First-principles data

Ge, interstitial C (C_i), q = +1, 1 unpaired spin, defect density 1e20 cm⁻³, without phonon-carrier scattering
functional: PBEsol (partly with r²SCAN force constants) + T-matrix and Boltzmann transport
remark: the same calculation in r2SCAN missed its lab check on dopants that give free carriers; leaves out scattering by the defect's spin or reorientation; rough, as its electronic state depends on the k-points; the host's gap nearly or wholly closes in this functional; the force constants are rough; sensitive to a small gap between the defect's levels
κL (300 K, massless defect, IFC perturbation only): 27.5 W/(m·K)

bare Mo(110), MoOCl4 adsorbed on a full inhibitor layer of bis(dimethylamino)dimethylsilane (bound by SiMe2(NMe2)2 → SiC6H17N2* + ½ H2; 2.0 per nm²), less one molecule per cell,, 1.54 nm² cell
functional: rev-vdW-DF2//r²SCAN+rVV10
remark: not checked against measurements
non-dissociative adsorption energy (negative if bound): -5.99 eV

an O vacancy with added S near the interface of amorphous Al2O3 on bixbyite In2O3(001), 0.1 Å into the amorphous Al2O3 from interface 1
functional: HSE06
remark: one site in one model
net magnetic moment (spin only) in charge state 0: 0.00 μB
nearest-neighbor distance of the S atom, to Al, charge state 0: 2.228 Å
IAO atomic charge of S for the defect in charge state 0: -0.29 e

polar o-Hf0.5Zr0.5O2 with 6.25% of the cations replaced by Ce, (001) film with εxx = εyy = +3% in the film plane, one quasirandom Hf15Zr15Ce2O64 supercell, monodomain, index 1 for the long axis, index 3 for the polarization direction relative to fluorite
functional: r2SCAN
remark: not checked against measurements
elastic stiffness constant C44: 76 GPa
elastic stiffness constant C55: 22 GPa
elastic stiffness constant C66: 72 GPa

polar orthorhombic (space group No. 29, Pca2_1) ZrO2 containing Mo on 12.5% of cation sites and compensating cation-site vacancies on 6.25% of cation sites, unstressed, one Zr26Mo4O64 SQS, uniform polarization inversion, SA-type oxygen displacement across the cation planes, Pbcm structure on the path
functional: r2SCAN
remark: not checked against measurements
energy barrier to polarisation reversal, ΔEb: 151.5 meV per formula unit
energy of the switched state relative to the initial state, with the dopant sites unchanged: -10.5 meV per formula unit
Ps along c (ΔP/2): 84.0 μC/cm2

cubic BN (space group No. 216), boron–nitrogen divacancy (VB–VN), charge +1, spin 1/2, about Cs symmetry, nucleus: B with 4 N at 1.50 to 1.60 Å, 3.04 Å from the atom with the most spin, mean of 2 alike
functional: DD-PBE0 on HSE06 geometries
isotropic component of the boron-11 hyperfine interaction: -3.44 MHz
b(¹¹B) (A∥ = a + 2b): 0.66 MHz
¹¹B nuclear quadrupole coupling eQV_zz/h: -0.99 MHz
net unpaired spin inside the atomic Voronoi polyhedron: -0.002 electrons

a-InGaZnO4 with an OH site density of 6.9 sites/nm², tetrakis(dimethylamido)hafnium adsorbed on a full inhibitor layer of butanethiol (bound by BuSH + OH* → C4H9S* + H2O; 5.2 per nm²), 10 Pa gas pressure, 1.16 nm² cell
functional: transition-state theory on r²SCAN+rVV10
remark: not checked against measurements; one patch of a glass that a learned potential made; the slab has a lower form; with estimated vibrations
log₁₀ of the equilibrium fractional surface coverage of the undissociated molecule at 250 °C, reactions excluded: -9.2

gas-phase reaction Pd(PF3)3 → Pd(PF3)2 + PF3
functional: ωB97M(2)//PBE0-D3(BJ)
remark: not checked against measurements
DH_298 (bond dissociation enthalpy): 102.1 kJ/mol

single gas-phase pair of neutral H and Kr atoms, lowest-energy state found, with respect to the isolated atoms
functional: scalar-relativistic ωB97M-V
remark: not checked against measurements
interaction energy ΔE_int at 1.2 Å: 4.948 eV
interaction energy ΔE_int at 1.3 Å: 3.663 eV
interaction energy ΔE_int at 1.4 Å: 2.749 eV
interaction energy ΔE_int at 1.5 Å: 2.083 eV
interaction energy ΔE_int at 1.6 Å: 1.589 eV
interaction energy ΔE_int at 1.8 Å: 0.940 eV

polar orthorhombic (Pca21) ZrO2 with La on 6.25% of the cation sites and compensating vacancies on 1.56% of the O sites, (001) film at +2% biaxial strain, one quasi-random Zr30La2O63 cell, single domain, axis 1 the long one and 3 along the polarization as counted from fluorite
functional: r²SCAN+rVV10
remark: not checked against measurements
d33,eff of a clamped film along the film normal: -7.05 pm/V

α-cristobalite SiO2(101) surface with 4.9 single silanol groups per nm², surface O atom (bonded to Si, and to Hf of the adsorbate; 0.4 Å below the adsorbate-free surface's top heavy atom) beside the adsorbed product of the step O-Hf(C5H5)(NMe2)2* + O3 → O-Hf(NMe2)2(C5H5O3)* (earlier: HfCp(NMe2)3 binds at O-H and loses NMe2 as HNMe2), surface concentration Γ = 0.61 nm⁻²
functional: r²SCAN ΔSCF on r²SCAN+rVV10 geometries
remark: its lab check passed, but had no case like this; the product may have lower forms
O 1s XPS binding energy referred to the vacuum level of the surface before adsorption and calibrated to a single measured peak: 536.74 eV
O 1s BE shift from the substrate signal: -1.23 eV
initial-state term of ΔEB(O 1s) relative to the substrate line: -0.51 eV
O 1s XPS shift due to final-state effects, measured from the substrate's own peak: -0.72 eV

CH on the (111) surface of rhodium precovered with 4.0 iodine atoms per nm², in-plane cell area 1.01 nm²
functional: rev-vdW-DF2
closest C(ads)–Rh(surf) contact: 1.95 Å
intramolecular C–H bond length of the adsorbed species: 1.10 Å

dissociation step [Mg(HO2)(H2O)5]⁺ = [Mg(HO2)(OH)(H2O)4] + H⁺ (aqueous), ligand, in any protonation state: peroxide
functional: PBE0-D3(BJ)/SMD//B3LYP-D4 with 12 explicit outer waters
remark: the same calculation in ωB97M-V/SMD missed its lab check; the method's mean absolute error on like measurements is 2.2 log units
−log₁₀ Ka (T = 25 °C): 9.7

S impurity in a Σ7 [-111](321) symmetric tilt boundary of FCC Cu, on Cu sites, solute coverage 1.05 atoms/nm²
functional: r²SCAN + Landauer transport
remark: this method missed its lab check on pure metals' clean boundaries; may not be converged
solute contribution to the specific grain boundary resistance: 0.124 fΩ m²
specific resistance: 0.280 fΩ m²
mean electron reflectivity: 24.3 %
area-normalized Landauer conductance: 0.8672 ×10¹⁵ S/m²

dimer-reconstructed Si(100)-(2×1) surface with each dimer atom capped by one H, etch step (*Si)2Si(OH)2 + H2O(g) + H2O(g) → (*Si)Si(OH)3 + *SiH + H2O(g) (H2O breaking the Si-Si back bond, with a second H2O as the proton's relay; once the site has reacted with 1 H2O), surface area of 1.18 nm² per cell
functional: rev-vdW-DF2//r²SCAN+rVV10
remark: r2SCAN+rVV10 missed its lab check on barriers
barrier height measured from the adsorbed state: 1.48 eV
relative energy of the transition state, with the separated reactants as zero: 0.48 eV
activation energy of the reverse reaction, measured from the adsorbed products: 1.46 eV

diamond (C), interstitial Fe (Fe_i), 1×10²⁰ cm⁻³ of defects in the -2 charge state, neglecting phonon-carrier scattering
functional: HSE06 (partly with r²SCAN force constants) + T-matrix and Boltzmann transport
remark: the same calculation in r2SCAN missed its lab check on dopants that give free carriers; from a small supercell, whose images affect the defect strongly
average phonon-defect scattering rate at 4 THz: 2.1 ns⁻¹
average phonon-defect scattering rate at 6 THz: 19 ns⁻¹
average phonon-defect scattering rate at 8 THz: 310 ns⁻¹
average phonon-defect scattering rate at 12 THz: 290 ns⁻¹
average phonon-defect scattering rate at 16 THz: 250 ns⁻¹
average phonon-defect scattering rate at 24 THz: 210 ns⁻¹

sinoite (Si2ON2), interstitial Al (Al_i)
functional: G0W0@r²SCAN + r²SCAN relaxation energies
remark: a lower state may be missing; an unsure finite-size correction; the host's gap may be too narrow; the carriers probably lie mostly on the host's atoms; not converged with the cell's size; not checked against measurements
charge-state transition level (2-/3-) referenced to the VBM: 6.50 eV

GaP, Al-vacancy pair (AlGa–VGa), minimum-energy geometry along the jump path
functional: PBEsol
remark: a rival form or path lies close; not checked against measurements
isotropic elastic dipole in charge state -3 with the Fermi level at the VBM (positive for lattice expansion): -8.4 eV

gas-phase ion-pair dissociation e⁻ + SiFI2 → SiFI⁺ + I⁻ + e⁻
functional: r²SCAN-D4//ωB97X-D3(BJ)
remark: not checked against measurements
thermodynamic threshold (T = 0 K): 7.91 eV

gas-phase reaction GaBr3(PH3) → GaBr3 + PH3
functional: a collision-limit estimate on ωB97M-V//PBE0-D3(BJ)
remark: not checked against measurements
log10 of an upper bound on the high-pressure rate constant in s⁻¹ at 200 °C: 10.8
log10 of an upper bound on the high-pressure rate constant in s⁻¹ at 300 °C: 11.9
log10 of an upper bound on the high-pressure rate constant in s⁻¹ at 400 °C: 12.7

an isolated pair of neutral As and Ba atoms, lowest electronic state found, relative to the separate atoms
functional: scalar-relativistic r²SCAN
remark: not checked against measurements
interaction energy ΔE_int at 0.3 Å: 10709.2 eV
interaction energy ΔE_int at 0.35 Å: 7277.6 eV
interaction energy ΔE_int at 0.4 Å: 5033.8 eV
interaction energy ΔE_int at 0.45 Å: 3544.4 eV
interaction energy ΔE_int at 0.5 Å: 2583.9 eV
interaction energy ΔE_int at 0.6 Å: 1473.5 eV

In-Ga-Zn oxide (amorphous, 10:1:1 metal atomic ratio), O atom (bonded to 3 In and 1 Zn at 2.06 to 2.22 Å), pristine structure from quench run 4
functional: r²SCAN with semicore states
remark: such values missed their lab check; a learned potential made the glass
oxygen-17 quadrupolar coupling C_Q: -2.26 MHz

antipolar orthorhombic (Pbca) Hf0.5Zr0.5O2 with Y on 3.12% of the cation sites, Sc on 3.12% of the cation sites and compensating vacancies on 1.56% of the O sites, stress-free, one quasi-random Hf15Zr15YScO63 cell
functional: r2SCAN
remark: not checked against measurements
smallest pseudocubic lattice constant: 5.038 Å
intermediate pseudocubic lattice parameter: 5.101 Å
longest pseudocubic axis: 5.252 Å

gas-phase ion-pair dissociation e⁻ + RhF2 → RhF⁺ + F⁻ + e⁻
functional: PBE0-D3(BJ)//ωB97X-D3(BJ)
remark: not checked against measurements
thermodynamic threshold (T = 0 K): 10.24 eV

bare TiN(100), Si atom (bonded to 3 C and Cl) of intact adsorbed SiMe3Cl, coverage 0.86 per nm²
functional: PBEsol ΔSCF on r²SCAN+rVV10 geometries
remark: not checked against measurements; at best metastable, as a reacted form is lower; the hole is probably overscreened in this small cell
Si 2p3/2 XPS chemical shift vs. Si bonded to 3 C and Cl in TMCS vapor with the work function of the adsorbate-free surface added: -1.53 eV

gas-phase electron-impact dissociative ionization e + TeO2(OH)2 → TeO(OH)2⁺ + O + 2e
functional: CCSD(T)//ωB97X-D3(BJ)
remark: not checked against measurements
thermodynamic threshold (T = 0 K): 12.41 eV

P absorbed interstitially just under the (0001) surface of Ru, 1.7 × 10¹⁴ P atoms/cm², most stable position in the 2.15–4.3 Å depth range
functional: rev-vdW-DF2
largest atomic displacement in the host lattice: 0.56 Å
energy penalty for host lattice deformation: 4.08 eV

[Mn(C2H3O2)(H2O)4]⁺ in aqueous solution, distorted octahedral, sextet, ligand bound by 2 carboxyl O; ligand, in any protonation state: acetate
functional: ωB97M-V/SMD//B3LYP-D4 with no outer waters
min. WBI, Mn–O(ligand carboxyl): 0.15
max WBI(Mn–O_carboxyl): 0.16
lowest Mn–O(H2O) WBI: 0.15
largest Mn–water Wiberg bond order: 0.16

Ta(CH3C(CH2)CH3)I4* → TaI4* + CH3C(CH2)CH3* on the Al-terminated Al3Ta(110) surface
functional: r²SCAN+rVV10//rev-vdW-DF2
remark: the same calculation in rev-vdW-DF2 missed its lab check; close to its periodic image, so may depend on the cell's size
forward activation barrier from the adsorbed reactant: 0.40 eV

clean (111) surface of iridium, Cl atom (in BCl2; bonded to B, and to Ir of the surface) of reacted BCl3 (split into BCl2 (on Ir) and Cl (on Ir)), surface concentration Γ = 0.98 nm⁻²
functional: RPBE ΔSCF on r²SCAN+rVV10 geometries
remark: its lab check passed, but had no case like this; other products may be lower
Cl 2p3/2 core-level binding energy (CLBE, Fermi-level reference, aligned to one measured peak): 199.20 eV

one Hf atom on an ideal, vacancy-free GaSe ML membrane (freestanding)
functional: HSE06+rVV10 on r²SCAN+rVV10 geometries
remark: the same calculation in r2SCAN+rVV10 missed its lab check; the highest hop lies on one face, not in the crossing
ETS (through-sheet penetration, free atom = 0): -0.89 eV

interface between N-terminated rocksalt TaN(111) and fcc Rh(111), bottom-up sequence, lattice matching 3:4 (surface cells), largest strain 0.1%, in-plane rotation of close-packed rows 30° per successive crystal
functional: r²SCAN + Landauer transport
remark: this method missed its lab check on sharp joins of pure metals; an idealized interface; it has moments that may be an artifact; a lower structure may exist
specific resistance: 2.12 fΩ m²
average electron backscattering probability at the interface for incidence from the lower TaN: 77.5 %
⟨R⟩ for electrons impinging from the top Rh lead: 82.8 %
area-normalized Landauer conductance: 0.3781 ×10¹⁵ S/m²